We ran r2SCAN+rVV10//rev-vdW-DF2 on Ir(CH2CHCH2)2 on Ir(100) (remark: the same calculation in rev-vdW-DF2 missed its lab check) and found that its formation energy relative to Ir(s), CH4(g) and H2(g) is 3.81 eV.